[r²SCAN] triclinic B2N2Se (space group P1): total magnetic moment per atom = 0.00 μ_B/atom
[r²SCAN] monoclinic Y2PtO5 (space group C2/m), non-spin-polarized: crystallographic density D_x = 7.00 g/cm^3, energy of cohesion = 6.22 eV atom⁻¹
[r²SCAN] hexagonal HfZn2 (space group P6/mmm): total magnetic moment per atom = 0.00 μ_B/atom
[r²SCAN] CdTe (space group Pbca), (230) surface: surface energy = 0.24 J m⁻²
[r²SCAN] MoMn (space group Cmme), (001) surface: work function φ = 4.52 eV
[r²SCAN+rVV10] monoclinic InVTe3 (space group C2/c) (remark: the magnetic order is undecided): maximum magnetic moment on an individual atom = 2.17 μB, J_s = 0.16 T, magnitude of the spin polarization at the Fermi level = 69 %, energy of the lowest non-ferromagnetic order relative to the ferromagnetic state = 3 meV per magnetic atom
[r²SCAN+U] orthorhombic MgNi2GeO5 (space group Imma): crystallographic density D_x = 5.43 g/cm^3
[r²SCAN] monoclinic Sr3MgGeP4 (space group C2): mean atomic volume = 25.8 Å3/atom
[r²SCAN] hexagonal Mn4AsPo3 (space group P-6m2): mean atomic volume = 24.2 Å3/atom
[r²SCAN] tetragonal SrMo2O7 (space group P4/mbm): E_form = -2.36 eV atom⁻¹
[r²SCAN] monoclinic Ti3CrSn8 (space group C2), (021) surface plane: surface energy = 0.77 J m⁻²
[r²SCAN] monoclinic Na2RuTaO6 (space group P21/c), (001) surface plane (remark: perhaps lowered by a distortion): surface energy = 1.22 J m⁻²
[r²SCAN+U] KCoPO4·H2O (space group Pc): E_form = -1.91 eV atom⁻¹
[r²SCAN+rVV10] orthorhombic YMnAsTe (space group Pmmn): E_form = -1.16 eV atom⁻¹
[r²SCAN] L12 triiron aluminide: crystallographic density D_x = 6.68 g/cm^3, ΔE vs. competing phases = 12 meV per atom, energy of cohesion = 4.57 eV atom⁻¹, total density of states (TDOS) at E_F = 0.38 per eV per atom [experiment: Fe3Al (Fm-3m): density 6.7 g/cm³]
[r²SCAN] Sc4AlN5 (space group Cmc21): mean atomic volume = 11.2 Å3/atom
[r²SCAN] cubic BaSrHfTiO6 (space group F-43m): mean atomic volume = 13.3 Å3/atom
[r²SCAN+rVV10] trigonal Nb2VS4 (space group P-31m): mean atomic volume = 17.0 Å3/atom
[r²SCAN+rVV10] orthorhombic Zn2ZrTiTe6 (space group Pmn21): total magnetic moment per atom = 0.00 μ_B/atom
[r²SCAN+rVV10] rhombohedral Ti2V3P5 (space group R-3m): maximum magnetic moment on an individual atom = 1.26 μB, J_s = 0.00 T, magnitude of the spin polarization at the Fermi level = 0.00 %, energy of the lowest non-ferromagnetic order relative to the ferromagnetic state = -95 meV per magnetic atom
[PBEsol] orthorhombic Nb4Fe2Ge (space group Cmmm): bulk modulus B_0 = 204 GPa
[r²SCAN+U+rVV10] orthorhombic HgMnGeO4 (space group Pnma): mean atomic volume = 12.5 Å3/atom
[r²SCAN+rVV10] tetragonal SmBe2ScS5 (space group P-4m2) (remark: 4f moments left out): total magnetic moment per atom = 0.00 μ_B/atom
[r²SCAN] ErHfZnSi2 (space group C2/m): crystallographic density D_x = 8.63 g/cm^3, ΔE vs. competing phases = 80 meV per atom, total density of states (TDOS) at E_F = 0.30 per eV per atom
[r²SCAN] monoclinic CsRbKAuPb3Sn (space group Pc): bulk modulus B_0 = 15 GPa
[r²SCAN] monoclinic BaHfSnTe5 (space group Pc): E_form = -0.93 eV atom⁻¹
[r²SCAN+U] NaV(PO4)F (space group Pna21) (remark: the magnetic order is undecided): total magnetic moment per atom = 0.25 μ_B/atom
[r²SCAN+rVV10] MoS (space group Cm): crystallographic density D_x = 6.23 g/cm^3, ΔE vs. competing phases = 49 meV per atom, energy of cohesion = 5.23 eV atom⁻¹, total density of states (TDOS) at E_F = 0.17 per eV per atom
[r²SCAN+rVV10] monoclinic V3Se5 (space group C2/m): mean atomic volume = 20.1 Å3/atom
[r²SCAN] Hf2MnIr (space group Fm-3m): modulus of elasticity in shear = 104 GPa, modulus of elasticity = 265 GPa
[r²SCAN] AlSi6 (space group C2/c): E_form = 0.04 eV atom⁻¹
[HSE06] orthorhombic Na2BaSiO4 (space group Pnma): calculated smallest direct gap = 5.56 eV